DFT results

Na2SnMg2Te4 (#12) was studied in DFT-r2SCAN, where its energy of formation equals -0.8 eV/atom. RhNi2Ag3 (#123) was studied in r2SCAN+rVV10, where its energy of formation equals 0.3 eV/atom. Within DFT (LDA), SnGeSb2Te5 (#160) is found to have an energy of formation of -0.1 eV/atom. ZrVRu2 (Fm-3m) was studied in TM, where its energy of formation equals -0.3 eV/atom. Sr2Zn3 (Immm) was studied in MACE-MPA-0 (machine-learned potential), where its energy of formation equals -0.2 eV/atom. Within mBEEF, CuAl4Si (#141) (remark: doubtful: it includes the strain energy of another functional's geometry) is found to have an energy of formation of 0.0 eV/atom. Within DFT-r2SCAN, NiAgO2 (#10) is found to have an energy of formation of -0.7 eV/atom. LaCuAuGe2 (I-4m2) was studied in DFT-HSE06 (remark: doubtful: it includes the strain energy of another functional's geometry), where its energy of formation equals -0.7 eV/atom. Sr3AsBr3 (#221) was studied in PET-OMat-S (machine-learned potential), where its energy of formation equals -1.9 eV/atom. Cs2AlVTe4 (#5) was studied in DFT-HSE06, where its energy of formation equals -1.0 eV/atom. Within DFT-r2SCAN, Ba2Ta2Se2OF2 (#139) is found to have an energy of formation of -2.3 eV/atom. Within LAK, Hf2Ru3Sn (#164) (remark: doubtful: it includes the strain energy of another functional's geometry) is found to have an energy of formation of -0.8 eV/atom. TaNiGe (#189) was studied in DFT-PBEsol, where its energy of formation equals -0.4 eV/atom. Within PET-OMAD-S (machine-learned potential), PtZnAu2 (#139) is found to have an energy of formation of -0.2 eV/atom. Within BEEF-vdW, SrMg3O4 (#65) is found to have an energy of formation of -2.6 eV/atom. Within MS1, CaNi2Si (#166) is found to have an energy of formation of -0.4 eV/atom. Pt3Cd2Cu (#164) was studied in PET-OMAD-S (machine-learned potential), where its energy of formation equals -0.1 eV/atom. Within DFT-HSE06, InGa3Sb4 (#8) is found to have an energy of formation of -0.2 eV/atom. LiNbO2 (#194) was studied in RPA@r2SCAN (remark: doubtful: it includes the strain energy of another functional's geometry), where its energy of formation equals -2.6 eV/atom. Within DFT (LDA), Ti4Si3GeSe4 (#121) is found to have an energy of formation of -1.0 eV/atom. Pb5SSe4 (I4/mmm) was studied in BEEF-vdW, where its energy of formation equals -0.6 eV/atom. HgBe2S2Se (R3m) was studied in PET-OMAD-S (machine-learned potential), where its energy of formation equals -0.6 eV/atom. Within mBEEF, Ir2NiSi6 (#164) is found to have an energy of formation of -0.4 eV/atom. Within DFT-r2SCAN, Pb5S2Se3 (#139) is found to have an energy of formation of -0.7 eV/atom.